Computed values

When monoclinic Cu8HgMgP4 in C2/m is calculated with PET-OMAD-S (machine-learned potential) (remark: doubtful: the cell and its end members may not have kept one structure), the energy of mixing from MgCu4P2 and HgCu4P2 in the R-3m structure is 24.33 meV/atom.